Calculated properties

Formula & Symmetry & Case & Method & Remark & Formation energy [eV] \\
\hline
ZnSn2 & Fm-3m, #225 & neutral native Sn interstitial, Sn-rich limit, 24-atom supercell & hybrid DFT (HSE06) & doubtful: it includes the strain energy of another functional's geometry & 1.87 \\
VMoP2 & P-3m1, #164 & neutral vacancy on the vanadium sublattice, 36-atom cell, μi = μi(pure element) & PET-OMAD-S (machine-learned potential) & - & 2.55 \\
Nb2Mo3 & R-3m, #166 & neutral interstitial B, Nb-rich limit, 35-atom supercell & DFT (PBEsol) & - & 1.31 \\
Cd3ZnSe2Te2 & Pm & neutral Te vacancy (next to 2 Cd and 2 Zn), 32-atom cell, from the pure elements & DFT (r2SCAN) & - & 2.85 \\
Ti2CoNi2Si4 & P3m1, #156 & neutral vacancy on the Ni sublattice (next to 5 Si and 3 Ti), 36-atom cell, μi = μi(pure element) & hybrid DFT (HSE06) & doubtful: it includes the strain energy of another functional's geometry & 2.30 \\
Cd5S2Se3 & I-4m2, #119 & neutral vacancy on the S sublattice, 30-atom cell, μi = μi(pure element) & r²SCAN+SOC & doubtful: it includes the strain energy of another functional's geometry & 3.12 \\
Ag11CuSn3Sb & Pmm2, #25 & neutral vacancy on the Ag sublattice (site 6 of 6), 32-atom cell, μi = μi(pure element) & DFT (r2SCAN) & - & 0.41 \\
BaCu2In & R-3m, #166 & neutral vacancy on the Cu sublattice, 32-atom cell, μi = μi(pure element) & hybrid DFT (HSE06) & doubtful: it includes the strain energy of another functional's geometry & 0.48 \\
Cd6HgTe7 & R3m, #160 & neutral vacancy on the Cd sublattice (site 5 of 6), 42-atom cell, μi = μi(pure element) & DFT (r2SCAN) & - & 2.91 \\
SrPt5Sb & P-1, #2 & neutral Pt antisite on the Sb site, 42-atom cell, μi = μi(pure element) & r²SCAN-L & doubtful: it includes the strain energy of another functional's geometry & 1.87 \\
zirconium tungstate & Pmn21, #31 & neutral W antisite on the Zr site, 44-atom cell, μi = μi(pure element) & hybrid DFT (HSE06) & - & 6.04 \\
Fe9O10 & P-1, #2 & neutral vacancy on the O sublattice (site 3 of 5), Fe-rich limit, 38-atom supercell & hybrid DFT (HSE06) & not the ground state; doubtful: it includes the strain energy of another functional's geometry & 0.61 \\